{"formula": "C10H4Cl6N2", "sg": "#15", "xc": "r2SCAN+rVV10", "Bader volume averaged over C sites [Å3]": 9.3, "Bader volume averaged over H sites [Å3]": 5.6, "Bader volume averaged over N sites [Å3]": 14.3, "Bader volume averaged over Cl sites [Å3]": 27.6}
{"formula": "CaRh2Sb2", "sg": "#12", "xc": "r²SCAN", "(ρλ)_max (worst transport axis) [×10⁻¹⁶ Ω m²]": 28.0}
{"formula": "Mg2GaVN4", "sg": "#31", "xc": "r²SCAN", "Bader volume averaged over Mg sites [Å3]": 5.2, "Bader volume averaged over Ga sites [Å3]": 9.6, "Bader volume averaged over V sites [Å3]": 7.8, "Bader volume averaged over N sites [Å3]": 16.7}
{"formula": "BaY(PO4)2", "sg": "C2/m", "xc": "r2SCAN shifted to the HSE06 gap", "calculated absorption onset relative to the band gap [eV]": 0.28, "direct absorption edge (α = 10 μm⁻¹) [eV]": 2.18, "coefficient of direct absorption for 589 nm light [per μm]": 0.94, "ideal solar cell efficiency for a 0.5 μm thick absorber with direct absorption only [%]": 16.5}
{"formula": "La6Sn3O2", "sg": "#139", "xc": "r²SCAN", "mean Bader effective charge QB of La [e]": 1.46, "mean Bader effective charge QB of Sn [e]": -1.97, "mean Bader effective charge QB of O [e]": -1.43}
{"formula": "Cu2MnSe4", "sg": "#74", "xc": "r²SCAN", "C11 [GPa]": 109, "C12 [GPa]": 51.4, "C13 [GPa]": 60.6, "C22 [GPa]": 107, "C23 [GPa]": 56.4, "C33 [GPa]": 68.3}
{"formula": "BiGeSbO6", "sg": "#149", "xc": "r²SCAN", "Vzz(O) [×10²¹ V/m²]": -9.57, "electric field gradient asymmetry η at the oxygen nucleus": 0.34, "absolute value of eQV_zz/h at the oxygen nucleus [MHz]": 5.93, "highest NQR transition frequency for O [MHz]": 1.74}
{"formula": "Y3MgRuIr2Zn2", "sg": "#38", "xc": "r²SCAN", "nearest-neighbour Ru–Zn distance [Å]": 2.60, "nearest-neighbour Mg–Ru distance [Å]": 2.68, "nearest-neighbour Ir–Zn distance [Å]": 2.72, "nearest-neighbour Y–Ru distance [Å]": 2.74, "nearest-neighbour Y–Ir distance [Å]": 2.89}
{"formula": "Na2GaAlO4", "sg": "#82", "xc": "r²SCAN", "mean Bader effective charge QB of Na [e]": 0.87, "mean Bader effective charge QB of Ga [e]": 1.91, "mean Bader effective charge QB of Al [e]": 2.55, "mean Bader effective charge QB of O [e]": -1.55}
{"formula": "LaNi4Al8", "sg": "I4/mmm", "xc": "r²SCAN", "C11 [GPa]": 279, "C12 [GPa]": 57.0, "C13 [GPa]": 56.7, "C33 [GPa]": 254, "C44 [GPa]": 75.2, "C66 [GPa]": 82.1}
{"formula": "Y2Cu2O2TeSe", "sg": "P4mm", "xc": "r²SCAN", "shear modulus [GPa]": 35.6, "tensile modulus [GPa]": 93.9, "Poisson ratio (ν)": 0.32, "ρ [g/cm3]": 6.46, "B [GPa]": 84.7, "universal elastic anisotropy (AU)": 1.0}
{"formula": "SrBOF3", "sg": "#14", "xc": "r²SCAN", "ΔE(VB1–VB2) [eV]": 0.00}
{"formula": "Ti3CrCo2", "sg": "Cmmm", "xc": "r²SCAN", "atomic volume [A^3/atom]": 13.6}
{"formula": "YbCdPb", "sg": "#189", "xc": "r²SCAN", "Yb 5d projected DOS at the Fermi level (states/eV per Yb atom)": 0.17, "Yb 4f projected DOS at the Fermi level (states/eV per Yb atom)": 0.36, "Cd 4d projected DOS at the Fermi level (states/eV per Cd atom)": 0.005, "Pb 6s projected DOS at the Fermi level (states/eV per Pb atom)": 0.032, "Pb 6p projected DOS at the Fermi level (states/eV per Pb atom)": 0.16}
{"formula": "RbK2InCl6", "sg": "#146", "xc": "r2SCAN+rVV10 shifted to the HSE06 gap", "real part of the refractive index at 589 nm with the electric field perpendicular to c": 1.63, "real part of the refractive index for E ∥ c at 589 nm": 1.62}
{"formula": "BaPd2Si4", "sg": "#139", "xc": "r²SCAN", "(ρλ)_max (worst transport axis) [×10⁻¹⁶ Ω m²]": 19.1}
{"formula": "BaPdPtSb2", "sg": "I4/mmm", "xc": "HSE", "calculated band gap [eV]": 0.00}
{"formula": "Sc2NbC2", "sg": "#15", "xc": "r²SCAN", "calculated band gap [eV]": 0.00}
{"formula": "KYO2", "sg": "#194", "xc": "r²SCAN", "ΔHf [eV/atom]": -3.01}
{"formula": "FeTi3Sb2(PO4)6", "sg": "#146", "case": "Mössbauer hyperfine parameters of 121Sb", "xc": "r²SCAN", "mean IS (vs. InSb) [mm/s]": -5.89}
{"formula": "TaFeNiPt", "sg": "Pmmm", "xc": "r²SCAN", "Ta 5d projected DOS at the Fermi level (states/eV per Ta atom)": 0.74, "Fe 3d projected DOS at the Fermi level (states/eV per Fe atom)": 1.02, "Ni 3d projected DOS at the Fermi level (states/eV per Ni atom)": 0.49, "Pt 5d projected DOS at the Fermi level (states/eV per Pt atom)": 0.28}
{"formula": "TiMn4Al3", "sg": "#123", "xc": "r²SCAN", "free-carrier plasma frequency [eV]": 4.60, "vF,rms [×10⁵ m/s]": 4.73, "product of resistivity and mean free path [×10⁻¹⁶ Ω m²]": 12.4, "smallest intraband plasma frequency [eV]": 3.31, "max. plasma freq. [eV]": 5.13, "ρ0λ along the best axis [×10⁻¹⁶ Ω m²]": 9.90}
{"formula": "Mn2ZrF8", "sg": "#12", "xc": "r2SCAN+U", "largest local spin moment inside an integration sphere [μ_B]": 4.25}
{"formula": "NpIrAl4Si2", "sg": "#123", "case": "Mössbauer hyperfine parameters of 237Np", "xc": "r²SCAN", "neptunium isomer shift referenced to NpAl2 [mm/s]": 27}
{"formula": "Ca2Cu2Si", "sg": "#15", "xc": "r²SCAN", "bulk elastic modulus [GPa]": 61}
{"formula": "CsNa2Pb2Br7", "sg": "#139", "xc": "r2SCAN+rVV10", "nearest-neighbour Pb–Br distance [Å]": 2.92, "nearest-neighbour Na–Br distance [Å]": 2.97, "nearest-neighbour Cs–Br distance [Å]": 4.09}
{"formula": "Hf2Mn2Ga", "sg": "#127", "xc": "r²SCAN", "n(Ga 4p) per atom summed over filled states": 2.6, "Ga 4p-band center vs. EF (occupied states) [eV]": -2.86}
{"formula": "Y6S5", "sg": "#12", "xc": "r²SCAN", "real part of the dielectric function at 633 nm": -10, "imaginary part of the dielectric function at 633 nm": 9.0}
{"formula": "Nb4SnSiC2", "sg": "#187", "xc": "r²SCAN", "N(EF) including spin-orbit coupling [per eV per atom]": 0.50}
{"formula": "HoCu4Ag", "sg": "#216", "xc": "r²SCAN", "Vzz(Ho) [×10²¹ V/m²]": 0.00, "Vzz(Cu) [×10²¹ V/m²]": -3.96, "electric field gradient asymmetry η at the copper nucleus": 0.00, "absolute value of eQV_zz/h at the copper nucleus [MHz]": 21.1, "highest NQR transition frequency for Cu [MHz]": 10.5, "Vzz(Ag) [×10²¹ V/m²]": 0.00}
{"formula": "BaIn4Sn2", "sg": "P42/mnm", "xc": "r²SCAN", "calculated Eg^SOC [eV]": 0.00}
{"formula": "Ti5C4O", "sg": "Immm", "xc": "r²SCAN", "n(Ti 3d) per atom summed over filled states": 2.7, "Ti 3d-band center vs. EF (occupied states) [eV]": -3.74, "n(C 2p) per atom summed over filled states": 3.4, "C 2p-band center vs. EF (occupied states) [eV]": -3.66, "n(O 2p) per atom summed over filled states": 5.0, "O 2p-band center vs. EF (occupied states) [eV]": -6.79}